Simulation summary

monoclinic Zr4GeSi7 (space group C2)
functional: GGA-PBEsol
mean distance from the Zr site to its 10 nearest neighbours: 2.825 Å